Simulation summary

With r²SCAN+U, we obtain for Mn3SbO8 (space group No. 186) an enthalpy of formation of -1.7 eV/atom.

With r2SCAN, we obtain for Ti5TaRu4 (space group No. 123) an enthalpy of formation of -0.7 eV/atom.

With r²SCAN+rVV10, we obtain for Cs10Te4Se (space group I4/m) an enthalpy of formation of -1.2 eV/atom.

Calculations on La3SeS2 (space group No. 71) with r²SCAN+rVV10 yield an enthalpy of formation of -2.4 eV/atom.